FeMo₂Se₄ (P-1); r2SCAN shifted to the HSE06 gap; calculated E_onset − Eg 0.01 eV; lowest photon energy with direct absorption coefficient α_dir ≥ 10 μm⁻¹ 1.46 eV; 589 nm absorption coefficient due to k-conserving transitions 29 per μm; ideal solar cell efficiency η (thickness L = 0.5 μm, direct absorption) 30.9 %